DFT results

the CH3C(C)OH* ⟶ CH3C(C)O* + H* dissociation on the mixed Ru/Si-terminated (110) facet of RuSi (CsCl type) was studied in harmonic transition-state theory on optB88-vdW//rev-vdW-DF2 (remark: the same calculation in rev-vdW-DF2 missed its lab check on barriers), where its log10 of the forward rate constant in s⁻¹ at 200 °C equals 8.8, its log10 of the forward rate constant in s⁻¹ at 300 °C equals 9.6, its log10 of the forward rate constant in s⁻¹ at 400 °C equals 10.2 and its log₁₀(k_−1/s⁻¹), reverse step, per site with θ = 1 for each reacting adsorbate, T = 300 °C equals 7.7.
Within harmonic transition-state theory on r²SCAN+rVV10//rev-vdW-DF2, COOH* dissociation to CO2* and H* on NiSi(010) with mixed Ni/Si termination (indexed with b < a < c) (remark: the same calculation in rev-vdW-DF2 missed its lab check on barriers) is found to have a log10 of the forward rate constant in s⁻¹ at 200 °C of 8.7, a log10 of the forward rate constant in s⁻¹ at 300 °C of 9.4, a log10 of the forward rate constant in s⁻¹ at 400 °C of 10.0 and a log₁₀(k_−1/s⁻¹), reverse step, per site with θ = 1 for each reacting adsorbate, T = 300 °C of 2.8.
Within harmonic transition-state theory on optB88-vdW//rev-vdW-DF2, the reaction Ni(tmeda)* → Ni(CH3N(CH2)CH2CH2N(CH3)CH3)* + H* on Al/Ni-terminated NiAl(110) (tmeda: tetramethylethylenediamine) (remark: the same calculation in rev-vdW-DF2 missed its lab check on barriers; the barrier may be too low, as DFT didn't follow the whole path) is found to have a log10 of the forward rate constant in s⁻¹ at 200 °C of 3.6, a log10 of the forward rate constant in s⁻¹ at 300 °C of 5.3, a log10 of the forward rate constant in s⁻¹ at 400 °C of 6.5 and a log₁₀(k_−1/s⁻¹), reverse step, per site with θ = 1 for each reacting adsorbate, T = 300 °C of 8.8.
the reaction SiI2OC(CH3)(CHC(CH3)(O))* → SiIOC(CH3)(CHC(CH3)(O))* + I* on Si-terminated NiSi2(111) was studied in harmonic transition-state theory on rev-vdW-DF2 (remark: this method missed its lab check on barriers), where its log10 of the forward rate constant in s⁻¹ at 200 °C equals 7.4, its log10 of the forward rate constant in s⁻¹ at 300 °C equals 8.3, its log10 of the forward rate constant in s⁻¹ at 400 °C equals 9.0 and its log₁₀(k_−1/s⁻¹), reverse step, per site with θ = 1 for each reacting adsorbate, T = 300 °C equals 5.8.
Within harmonic transition-state theory on RPBE//rev-vdW-DF2, the reaction cyclo[CCHCHCHCH]* → cyclo[CCCHCHCH]* + H* on Co/Si-terminated CoSi(100) is found to have a log10 of the forward rate constant in s⁻¹ at 200 °C of 3.9, a log10 of the forward rate constant in s⁻¹ at 300 °C of 5.5, a log10 of the forward rate constant in s⁻¹ at 400 °C of 6.6 and a log₁₀(k_−1/s⁻¹), reverse step, per site with θ = 1 for each reacting adsorbate, T = 300 °C of 11.0.
the reaction N(CH3)2* → CH3NCH2* + H* on Si-terminated CoSi2(111) was studied in harmonic transition-state theory on RPBE//rev-vdW-DF2, where its log10 of the forward rate constant in s⁻¹ at 200 °C equals 3.1, its log10 of the forward rate constant in s⁻¹ at 300 °C equals 4.9, its log10 of the forward rate constant in s⁻¹ at 400 °C equals 6.3 and its log₁₀(k_−1/s⁻¹), reverse step, per site with θ = 1 for each reacting adsorbate, T = 300 °C equals 7.2.
Within harmonic transition-state theory on r²SCAN+rVV10//rev-vdW-DF2, CH2CCHC* → CHCCHC* + H* on Ni(111) (remark: the same calculation in rev-vdW-DF2 missed its lab check on barriers) is found to have a log10 of the forward rate constant in s⁻¹ at 200 °C of 8.9, a log10 of the forward rate constant in s⁻¹ at 300 °C of 9.6, a log10 of the forward rate constant in s⁻¹ at 400 °C of 10.1 and a log₁₀(k_−1/s⁻¹), reverse step, per site with θ = 1 for each reacting adsorbate, T = 300 °C of 6.0.
the reaction between surface-bound MoCl4 and one hydrogen adatom that leaves MoCl3 and HCl adsorbed on the Si-terminated (10-11) face of hexagonal MoSi2 was studied in harmonic transition-state theory on rev-vdW-DF2 (remark: this method missed its lab check on barriers; the surface itself rearranges; the saddle is only one stage's, and another may be higher; DFT didn't follow the whole path), where its log10 of the forward rate coefficient in s⁻¹ per surface site at 200 °C, for unit coverages of the reactants equals 1.3, its log10 of the forward rate coefficient in s⁻¹ per surface site at 300 °C, for unit coverages of the reactants equals 3.3, its log10 of the forward rate coefficient in s⁻¹ per surface site at 400 °C, for unit coverages of the reactants equals 4.7 and its log₁₀(k_−1/s⁻¹), reverse step, per site with θ = 1 for each reacting adsorbate, T = 300 °C equals 5.8.
the reaction Mo((CH3)3CNH)(NH2)* → Mo((CH3)3CNH)(NH)* + H* on Mo/N-terminated β-Mo2N(001) was studied in harmonic transition-state theory on RPBE//rev-vdW-DF2 (remark: the program warned about an electronic state), where its log10 of the forward rate constant in s⁻¹ at 200 °C equals 1.4, its log10 of the forward rate constant in s⁻¹ at 300 °C equals 3.5 and its log10 of the forward rate constant in s⁻¹ at 400 °C equals 5.0.
Within harmonic transition-state theory on RPBE//rev-vdW-DF2, the reaction WO2Cl2* → WOCl2* + O* on W(110) (remark: a pose with a barely broken bond is lower; the saddle has no imaginary mode on a rigid slab; it probably has a faster way to split; further bonds break past the saddle) is found to have a log10 of the forward rate constant in s⁻¹ at 200 °C of 11.7, a log10 of the forward rate constant in s⁻¹ at 300 °C of 11.9 and a log10 of the forward rate constant in s⁻¹ at 400 °C of 12.1.
Within harmonic transition-state theory on r²SCAN+rVV10//rev-vdW-DF2, the reaction Rh(acac)(CO)* → Rh(acac)* + CO* on Rh(111) (acac: acetylacetonate) (remark: the same calculation in rev-vdW-DF2 missed its lab check on barriers; the slab's lower magnetic state isn't used) is found to have a log10 of the forward rate constant in s⁻¹ at 200 °C of 7.3, a log10 of the forward rate constant in s⁻¹ at 300 °C of 8.4, a log10 of the forward rate constant in s⁻¹ at 400 °C of 9.1 and a log₁₀(k_−1/s⁻¹), reverse step, per site with θ = 1 for each reacting adsorbate, T = 300 °C of 12.4.
Within harmonic transition-state theory on optB88-vdW//rev-vdW-DF2, the reaction Mo(N(CH3)2)* + O* → Mo(CH3NCH2)* + OH* on Mo(111) (remark: the same calculation in rev-vdW-DF2 missed its lab check on barriers) is found to have a log10 of the forward rate coefficient in s⁻¹ per surface site at 200 °C, for unit coverages of the reactants of 2.2, a log10 of the forward rate coefficient in s⁻¹ per surface site at 300 °C, for unit coverages of the reactants of 4.0, a log10 of the forward rate coefficient in s⁻¹ per surface site at 400 °C, for unit coverages of the reactants of 5.3 and a log₁₀(k_−1/s⁻¹), reverse step, per site with θ = 1 for each reacting adsorbate, T = 300 °C of 9.2.
Within harmonic transition-state theory on r²SCAN+rVV10//rev-vdW-DF2, the cleavage of adsorbed SiBr3Cl into adsorbed SiBr2Cl and one Br adatom on the Si-terminated (021) face of TiSi2 in the C49 structure (lattice constants ordered a < c < b) (remark: the same calculation in rev-vdW-DF2 missed its lab check on barriers; DFT didn't follow the whole path) is found to have a log10 of the forward rate constant in s⁻¹ at 200 °C of 7.0, a log10 of the forward rate constant in s⁻¹ at 300 °C of 8.0, a log10 of the forward rate constant in s⁻¹ at 400 °C of 8.7, a log₁₀(k_−1/s⁻¹), reverse step, per site with θ = 1 for each reacting adsorbate, T = 300 °C of -5.0 and a common logarithm of the reaction probability per molecule striking the surface from the gas at 300 °C of -5.5.
Within harmonic transition-state theory on r²SCAN+rVV10//rev-vdW-DF2, the AlClI2* → AlClI* + I* step on the Al-terminated γ-TiAl(110) slab (remark: the same calculation in rev-vdW-DF2 missed its lab check on barriers; no saddle was found on the path; the slab's lower magnetic state isn't used) is found to have a log10 of the forward rate constant in s⁻¹ at 200 °C of 12.6, a log10 of the forward rate constant in s⁻¹ at 300 °C of 12.8, a log10 of the forward rate constant in s⁻¹ at 400 °C of 12.9, a log₁₀(k_−1/s⁻¹), reverse step, per site with θ = 1 for each reacting adsorbate, T = 300 °C of 12.6 and a common logarithm of the reaction probability per molecule striking the surface from the gas at 300 °C of 0.0.
Within harmonic transition-state theory on optB88-vdW//rev-vdW-DF2, the reaction Al(EtCp)(CH3)2* → Al(CH3)2* + (EtCp)* on Al/Co-terminated CoAl(110) (remark: the same calculation in rev-vdW-DF2 missed its lab check on barriers; only an estimate, as no saddle converged) is found to have a log10 of the forward rate constant in s⁻¹ at 200 °C of 11.5, a log10 of the forward rate constant in s⁻¹ at 300 °C of 11.9, a log10 of the forward rate constant in s⁻¹ at 400 °C of 12.3, a log₁₀(k_−1/s⁻¹), reverse step, per site with θ = 1 for each reacting adsorbate, T = 300 °C of 7.6 and a common logarithm of the reaction probability per molecule striking the surface from the gas at 300 °C of 0.0.
Within harmonic transition-state theory on optB88-vdW//rev-vdW-DF2, the reaction Al(N(CH3)2)(Me-amd)* → Al(N(CH3)2)* + Me-amd* on Al/Ir-terminated IrAl(110) (Me-amd: N,N'-dimethylacetamidinate) (remark: the same calculation in rev-vdW-DF2 missed its lab check on barriers; DFT didn't follow the whole path) is found to have a log10 of the forward rate constant in s⁻¹ at 200 °C of 1.8, a log10 of the forward rate constant in s⁻¹ at 300 °C of 3.5, a log10 of the forward rate constant in s⁻¹ at 400 °C of 4.8 and a log₁₀(k_−1/s⁻¹), reverse step, per site with θ = 1 for each reacting adsorbate, T = 300 °C of 9.8.